DFT results

Formula	Space group	Method	Remark	Result
W2CrNaO8	No. 13	r2SCAN+U	-	volume 11.6 Å³ per atom
NaSmTe2	R-3m	DD-r2SCANH	4f levels left out	theoretical band gap 2.17 eV
Pd2BaAs2	No. 123	r2SCAN	-	bulk modulus 63 GPa
chalcopyrite lithium gallium telluride	-	r2SCAN	-	density 4.59 g/cm³; energy above competing phases -30 meV/atom; cohesive energy 2.98 eV/atom